Computed values

We ran r²SCAN on HSE06 geometries on the silicon–tantalum complex (Si_Hf–Ta_Hf) in hafnium dioxide (HfO2) (space group Pca21) (charge -2, spin 1/2, about C1 symmetry, nucleus: O with 2 Hf at 2.01 to 2.21 Å and 1 Ta at 2.09 Å, 2.09 Å from the atom with the most spin) (remark: the electron may be partly the host's own) and found that its integrated spin magnetization in the atom's Voronoi volume is 0.031 electrons.
When t-KNbO3(001) (space group P4mm) between VN(001) electrodes in short circuit (17 cation planes thick, ending in KO, rock-salt VN strained to fit the film, started as one domain, polarity named as it started) is calculated with r²SCAN+rVV10 (remark: the same calculation in HSE06 missed its lab check; the film split into two opposed domains, so its polarization and field are only means; carriers spilled into the film in r2SCAN+rVV10, so barriers and fields reflect a pinned band edge, not the interface; rough, as the potential in the film isn't linear), the electron Schottky barrier height with polarization pointing away from the interface is -0.52 eV, the electron barrier height for polarization directed toward the interface is -0.54 eV, the hole barrier height for polarization directed away from the interface is 2.45 eV and the depth of the valence-band maximum below the electrode Fermi level (P toward the interface) is 2.47 eV.
When B on Mg's site next to Li on Mg's site in MgO (space group Fm-3m) (charge -1, spin 1/2, about Cs symmetry, nucleus: O with 6 Mg at 2.04 to 2.12 Å, 4.16 Å from the atom with the most spin, mean of 2 alike) is calculated with PBEsol on HSE06 geometries, the ¹⁷O isotropic hyperfine coupling constant is -14.4 MHz, the anisotropic ¹⁷O hyperfine coupling constant b (A∥ = a + 2b) is -0.27 MHz, the eQV_zz/h at the ¹⁷O nucleus is -0.25 MHz and the integrated spin magnetization in the atom's Voronoi volume is 0.004 electrons.
We ran LAK on r²SCAN geometries on a Ga atom (neighbours O at 1.82, 1.89 and 1.94 Å; H at 1.60 Å; nearest metal Zn at 3.19 Å; 1.6 Å from the defect) at an O vacancy holding one H (charge -1; as H on metal; the missing O was bonded to 1 In, 1 Ga and 1 Zn; nearest metals Ga at 1.8 Å, Zn at 2.1 Å, In at 2.6 Å, Zn at 3.0 Å and Ga at 3.2 Å) in a-In–Ga–Zn–O with cation ratio In:Ga:Zn = 1:2:1 (remark: such values missed their lab check; a learned potential made the glass; it may ionize in a larger cell; metals trap two of the electrons, and in HSE06 such forms are almost never as stable as charge +1) and found that its ⁷¹Ga quadrupolar coupling constant C_Q is -23.9 MHz and its electric field gradient asymmetry parameter is 0.69.
We ran r²SCAN ΔSCF on r²SCAN+rVV10 geometries on an O atom (in C6H15O6Si; bonded to 2 O) of the adsorbed product of the step O-Si(OEt)3* + O3 → O-Si(OEt)2(OCHMe-OOOH)* (earlier: Si(OEt)4 binds at O-H and loses OEt as EtOH) on α-cristobalite SiO2(101) with 4.9 single silanols per nm² (coverage 0.61 per nm²) (remark: not checked against measurements; the product may have lower forms) and found that its initial-state part of the O 1s shift (relative to O bonded to 2 O in gaseous O3) is -4.24 eV.
We ran r²SCAN+rVV10 on the band of the Si-H stretch of SiH bonded to three Si (one mode per cell) at the reacting site after the step H2O(g) → OH* + H* (at the two atoms of one dimer (bare Si and bare Ge)) on otherwise H-covered Si(001)-2×1 (2.4 nm² cell) (remark: not checked against measurements; the product may have lower forms) and found that its IR intensity per cell with the field normal to the surface is 22 km/mol.
We ran RPBE//rev-vdW-DF2 on the reaction Ni(Me-amd)2(g) + Si2H6(g) → NiSi2(s) + 2 HMe-amd(g) + 2 H2(g) (HMe-amd: N,N'-dimethylacetamidine, Me-amd: N,N'-dimethylacetamidinate) (remark: this method missed its lab check, putting depositions too far uphill) and found that its reaction energy (electronic) is -2.52 eV, its ΔG at 200 °C with each gas at 1 bar is -3.44 eV, its ΔG at 300 °C with each gas at 1 bar is -3.65 eV and its ΔG at 400 °C with each gas at 1 bar is -3.86 eV.
When the aqueous reaction CH3COOH + SiF(NHSiH3)3 → SiF(NHSiH3)2(OC(O)(CH3)) + SiH3(NH2) (undissociated molecules at 1 mol/L in pure water, no explicit solvent) is calculated with DLPNO-CCSD(T)/CBS//B3LYP-D4 plus ωB97M-V/SMD solvation (remark: checked against only a few measurements), the Gibbs free energy of reaction at 25 °C is -12.9 kJ/mol.
We ran harmonic transition-state theory on r²SCAN+rVV10//rev-vdW-DF2 on the reaction Ru(C2H5)Cp(CO)2* + O* → Ru(cyclo[CCHCHCHCH])(C2H5)(CO)2* + OH* on Ru(10-15) precovered with 5.9 O per nm² (1.69 nm² cell) (remark: the same calculation in rev-vdW-DF2 missed its lab check on clean surfaces' barriers; the layer rearranges into a higher form than its reference, and a lower one may exist; the barrier may be far too high, as the path may not begin at the reactant's lowest pose; the search may have missed a lower arrangement of the layer; may be too fast, as any rise to the separated fragments isn't counted) and found that its log10 of the site-normalized forward rate constant in s⁻¹ at unit coverages, 200 °C is -5.8, its log10 of the site-normalized forward rate constant in s⁻¹ at unit coverages, 300 °C is -2.3 and its log10 of the site-normalized forward rate constant in s⁻¹ at unit coverages, 400 °C is 0.2.
We ran DD-PBE0 on HSE06 geometries on Pd on Al's site in wurtzite AlN (space group P63mc) (charge +1, spin 1, about C3v symmetry, nucleus: Al with 4 N at 1.87 to 1.93 Å, 3.19 Å from the atom with the most spin, mean of 3 alike) (remark: the isotropic part lacks core polarization) and found that its isotropic ²⁷Al HFCC is 3.64 MHz and its axial part b of the aluminum-27 hyperfine interaction (A∥ = A_iso + 2b) is 0.48 MHz.
When 2H-WS2 (P63/mmc) with F on 2.08% of the S sites (7.7×10²⁰ cm⁻³) (bulk layered crystal, periodic array of neutral dopants, at the undoped r2SCAN+rVV10 lattice, site symmetry m, no spin-orbit coupling) is calculated with TASK on r²SCAN+rVV10 geometries (remark: not checked against measurements; another form is close in energy, and other methods may prefer it), the spin magnetic moment per dopant atom is 1 Bohr magnetons, the local magnetic moment of F is 0.04 Bohr magnetons and the local magnetic moment on the neighbors of F is 0.81 Bohr magnetons.
We ran r²SCAN on r²SCAN+rVV10 geometries on intact adsorbed SiH3(NMe2) on bare Mo(110) (coverage 0.89 per nm²) (remark: at best metastable, as a reacted form is lower) and found that its electron work function (EWF) with adsorbate is 4.02 eV.
We ran DD-PBE0 on HSE06 geometries on the aluminum–strontium complex (Al_La–Sr_La) in hexagonal lanthanum(III) oxide (space group P-3m1) (charge 0, spin 1/2, about C1 symmetry, nucleus: Sr with 6 O at 2.39 to 2.81 Å, part of the defect, 5.46 Å from the atom with the most spin) (remark: a lower, rearranged state exists; the isotropic part lacks core polarization) and found that its ⁸⁷Sr Fermi contact constant a is 0.25 MHz and its ⁸⁷Sr anisotropic hyperfine coupling b (A∥ = a + 2b) is -0.06 MHz.
We ran rev-vdW-DF2 on an ordered monolayer of the amine C8H19N (R-NH2 → RNH2*, R = octyl) on bare rutile SnO2(110) (packing density 3.11 molecules/nm², 2 per supercell) (remark: this kind of calculation missed its lab check; sensitive to the slab's thickness) and found that its molecular layer thickness, taken as the vertical distance from the uncoated surface's top atom to the layer's top atom, H not counted is 6.2 Å.
We ran r²SCAN+rVV10 on the antipolar Pbca phase of HfO2 with Gd substituted on 12.5% of the cation sites and 3.12% of the O sites vacant for charge compensation (Hf28Gd4O62 SQS supercell, one configuration, matched to the polar phase's (001) plane at -2% biaxial strain, own lowest-energy orientation) and found that its ECN of Gd is 6.7, its mean bond length around Gd is 2.311 Å, its ECN of Hf is 6.6, its mean bond length around Hf is 2.123 Å, its ECN of O is 3.3 and its mean bond length around O is 2.135 Å.
We ran DD-PBE0 on HSE06 geometries on the boron–scandium complex (B_Ga–Sc_Ga) in gallium(III) nitride (GaN) (charge +1, spin 1/2, about Cs symmetry, nucleus: Sc with 4 N at 2.05 to 2.16 Å, part of the defect, 3.17 Å from the atom with the most spin) and found that its integrated spin magnetization in the atom's Voronoi volume is -0.001 electrons.